Simulation summary

r²SCAN run on K6Si2O7 [P2_1/c, #14], at 300 K finished: lattice thermal conductivity (a) = 1.1 W/(m K), lattice thermal conductivity (b) = 1.1 W/(m K), lattice thermal conductivity (c) = 0.98 W/(m K)